Simulation summary

[PBEsol] SnSi₆C₇ (R3m, #160), uniaxial [0001] strain of -0.75%: atomic volume = 11.0 Å3/atom
[PBE+U] Gd₂Ni₈P (Amm2, #38): formation energy per atom = -0.50 eV per atom